Computed values

At the PBEsol level, IrNiRu2Sr2As4 (C222, orthorhombic) ((010) in-plane biaxial strain of -2.4%) shows a volume of 18.8 Å³/atom.
At the HSE06 level, BaPdTe (Cmcm) shows a volume of 29.3 Å³/atom.
At the TPSS level, Sr2AsBr (R-3m) shows a volume of 33.7 Å³/atom.
According to HSE06, Ru4Sr2Si3Ge (Amm2, orthorhombic) (at p = 5 GPa) has a volume of 17.4 Å³/atom.
According to HSE06, intermetallic CaTi2Pt2 (I4/mmm, tetragonal) has a volume of 20.0 Å³/atom.
At the r2SCAN level, titanium aluminum bismuth antimonide (Ti8Al2BiSb) (P-1, triclinic) shows a volume of 17.6 Å³/atom.
At the PBEsol level, MgAu2SiTe4 (I-4, tetragonal) shows a volume of 29.9 Å³/atom.
At the HSE06 level, intermetallic Sr5CaAg4Zn2 (C2/m, monoclinic) (at p = 4 GPa) shows a volume of 26.8 Å³/atom.